| formula | space group | case | theory | remark | result |
|---|---|---|---|---|---|
| monoclinic Sr3Ca3HfO8 | C2/m | under uniaxial strain of -2% in the [001] direction | DFT-PBEsol | doubtful | harmonic mean of the directional hole effective masses 1.084 m_e |
| hexagonal La2O3 | - | [1-100]–[0001] shear strain: +3% | DFT-PBEsol | doubtful | harmonic mean of the directional hole effective masses 1.508 m_e |
| orthorhombic Ag2SiO3 | P2_12_12_1 | -0.75% isotropic strain within the (001) plane | DFT (r2SCAN) | - | harmonic mean of the directional hole effective masses 2.164 m_e; strain energy 0.346 meV per atom; average in-plane stress (σxx + σyy)/2 (tensile > 0) -0.505 GPa |
| trigonal ScHfTaO6 | P-31c | - | TPSS | - | harmonic mean of the directional hole effective masses 1.129 m_e |
| rhombohedral Ba2TlNbO6 | R-3 | under uniaxial strain of +0.8% in the [0001] direction | TASK | doubtful | harmonic mean of the directional hole effective masses 0.695 m_e |
| triclinic H3Se2 | P1 | - | TASK | doubtful | harmonic mean of the directional hole effective masses 1.904 m_e |
| orthorhombic MgLi2SiS4 | Ama2 | - | DFT (r2SCAN) | doubtful: the gap is so narrow that the bands may be inverted | harmonic mean of the directional hole effective masses 1.011 m_e |
| rhombohedral SrZnO2 | R-3m | - | DFT (r2SCAN) | - | harmonic mean of the directional hole effective masses 1.381 m_e |
| CsBiSSe | R3m | - | TASK | - | harmonic mean of the directional hole effective masses 0.945 m_e |
| rhombohedral NiLi2Mn2O6 | R3 | - | DFT (r2SCAN) | doubtful | harmonic mean of the directional hole effective masses 4.338 m_e |
| triclinic C9Fe3O9Te2 | P-1 | P = 1.5 GPa | hybrid DFT (HSE06) | doubtful | harmonic mean of the directional hole effective masses 5.032 m_e |
| triclinic C3S8 | P-1 | - | rVV10 | - | harmonic mean of the directional hole effective masses 1.278 m_e |